Calculated properties

MnFe2S4 in I-42m, No. 121 was studied in r2SCAN meta-GGA, where its net moment equals 0.0 μB/atom.